First-principles data

Q: What does r²SCAN ΔSCF on r²SCAN+rVV10 geometries give for an O atom (in C9H24N3O3Zr; bonded to O and C; accepting 2 H bonds from O) of the adsorbed product of the step O-Zr(NEtMe)3* + O3 → O-Zr(NEtMe)2(NMeCHMe-OOOH)* (earlier: Zr(NEtMe)4 binds at O-H and loses NEtMe as HNEtMe) on α-cristobalite SiO2(101) with 4.9 single silanols per nm² (coverage 0.61 per nm²) (remark: not checked against measurements; the product may have lower forms)?
A: The initial-state part of the O 1s shift (relative to O bonded to O in gaseous O3) is -0.93 eV.

Task: estimate the HSE06+D3(BJ) result for the hydrogen interstitial (H_i) in the vicinity of the monolayer MoS2/a-Al2O3 interface (0.4 Å deep on the ML MoS2 side of interface 1, +1 charge state bonded to 1 O, -1 charge state bonded to 1 S) (remark: one site in one model).
Answer: net spin moment (charge state 0) 1 μB, length of the H atom's shortest bond, to S (charge state 0) 1.379 Å, intrinsic atomic orbital (IAO) charge of the H atom (charge state 0) 0.13 e and largest Hirshfeld spin of one atom, on Mo (charge state 0) 0.68 μB

Task: estimate the PBEsol on HSE06 geometries result for a nearest-neighbor B_Mg–H_i pair in MgO (Fm-3m) (charge +1, spin 1/2, about Cs symmetry, nucleus: B with 3 O at 1.47 to 1.51 Å, 1 H at 1.56 Å and 3 Mg at 2.49 to 2.52 Å, part of the defect and with the most spin) (remark: this charge is never the stable one).
Answer: isotropic ¹¹B hyperfine coupling a 320 MHz, axial ¹¹B hyperfine coupling b (A∥ = a + 2b) 29.5 MHz, quadrupole coupling eQVzz/h of ¹¹B -0.63 MHz and net spin on the atom (in its Voronoi cell) 0.314 electrons

Q: What does rev-vdW-DF2 give for an ordered monolayer of the phosphonic acid C8H19O3P (R-PO(OH)2 → RPO3H* + ½ H2, R = octyl) on unmodified aluminum (111) (4.15 molecules/nm², 2 per cell) (remark: this kind of calculation missed its lab check)?
A: The monolayer thickness (from the uncoated surface's top atom to the molecules', not counting H) is 10.9 Å.